Crystal	Case	Method	Remark	Largest barrier from a minimum on the path itself [eV]
clean c-TaN(100), distorted	reaction MoO2(acac)2 → C10H13MoO6* + H* (by C-H scission, with the H going to the surface's N; MoO2(acac)2 = bis(acetylacetonato)dioxomolybdenum), 1.54 nm² cell	rev-vdW-DF2//r2SCAN+rVV10	r2SCAN+rVV10 missed its lab check on barriers; crowded by its periodic images; its electronic state is in doubt; other bonds change too; the ideal slab's distortion is peculiar to this cell	1.16